DFT results

At the DFT-r2SCAN level, Cu2ZnSiS2Se2 (space group Fmm2) shows an a-axis lattice constant of 7.535 angstrom, a cell length b of 7.653 angstrom, a cell length c of 10.79 angstrom, a density of 4.725 g/cm^3 and an average nearest-neighbour interatomic distance of 2.252 angstrom. At the DFT-PBEsol level, Rb2Li2TeSe (space group Imma) (+2% uniaxial strain along [001]) shows a static dielectric constant of 9.0. According to r2SCAN+SOC, Hf4RhAu (space group P4/mmm) has an atomic volume of 19.4 A^3/atom. At the OFR2 level, CsBiS2 (space group R3m) shows a theoretical Eg of 1.30 eV. In experiments on CsBiS2 (γ), the band gap is 1.1 eV.